Computed values

| Crystal | Symmetry | System | Method | Remark | Result |
|---|---|---|---|---|---|
| Ca2Ni3Rh | R-3m, No. 166 | - | r2SCAN+rVV10 | - | computed bandgap energy 0.0 eV |
| ZrTiAs2 | P4/mmm, No. 123 | (001) surface plane, slab: large | r2SCAN meta-GGA | - | energy of fluorine adsorption with the regularized-restored SCAN (r²SCAN) functional -1.739 eV |
| Nb2Ge | Pnma | - | r2SCAN meta-GGA | - | ρ 8.35 g/cm³; decomposition energy ΔE_d (compound minus competing phases) -16 meV atom⁻¹; crystal binding energy relative to isolated atoms 6.08 eV atom⁻¹; total density of states (TDOS) at E_F 0.37 per eV per atom |
| Mn4Fe2Ga3 | I4/mmm | - | r2SCAN meta-GGA | - | net magnetic moment μ 0.0 μB/atom |
| Zr3Sn2S8 | C2/m, No. 12 | (100) surface plane | r2SCAN meta-GGA | - | valence band maximum below the vacuum level 5.3 eV |
| CsAu2Bi2 | P21/m, No. 11 | (103) surface plane | r2SCAN+rVV10 | - | γ_surf 0.5 J/m^2 |
| Sb(N3)3 | R-3, No. 148 | (11-26) surface plane | r2SCAN+rVV10 | - | γ_surf 0.2 J/m^2 |
| Ti2ZnAl3 | Cmmm, No. 65 | (131) surface plane | r2SCAN meta-GGA | - | vacuum work function 4.4 eV |
| NaSrAs | P-62m, No. 189 | - | the study of doping limits (r2SCAN, against HSE06's band edges) | - | E_C − E_F at the n-type doping limit -0.45 eV; E_F − E_V at the p-type doping limit -0.39 eV |
| CuSi2P3 | Cc, No. 9 | - | DD-r2SCANH with spin-orbit coupling | - | computed bandgap energy 0.9 eV |
| PrY31Ag32 | Im-3m, No. 229 | - | r2SCAN meta-GGA | 4f moments left out | net magnetic moment μ 0.0 μB/atom |
| CsTl5Bi2 | Immm | - | r2SCAN meta-GGA | - | heat of formation -0.1 eV atom⁻¹ |